Simulation summary

Compound, Symmetry, System, Method, Result
Mg3 S4 Sn1, "P4/mmm, tetragonal", +5.4% shear strain between [100] and [001], DFT-r2SCAN, mean distance to the closest neighbouring atom 2.589 Å; minimum first-shell distance around S 2.529 Å; maximum first-shell bond length around sulfur 2.817 Å
Ir2 Mn1, "Cmmm, orthorhombic", -, r²SCAN+rVV10, atomic volume 13.8 Å³ per atom